[DFT (r2SCAN)] VCo3 [Pm-3m], interstitial H: H binding energy (one added atom) = -0.02 eV, volume change on inserting one H atom = 1.1 Å^3, net cell magnetic moment change ΔM for one added H atom = -0.93 μ_B, total moment difference M_tot(host) − M_tot(host + one H atom) = 0.93 μ_B
[DFT (r2SCAN)] hexagonal Mg2 Os3 Si1 [P6_3/mmc]: mean atomic volume = 15.5 Å³ per atom
[r2SCAN+rVV10] triclinic Ga19 K13 S32 [P1]: net spin moment = 0.00 μ_B/atom
[r2SCAN+rVV10] orthorhombic Cs2 Cu1 Se4 V1 [Fddd]: ρ_calc = 4.59 g/cm³, E_compound − E_competing phases = -16 meV/atom, E_coh = 3.78 eV/atom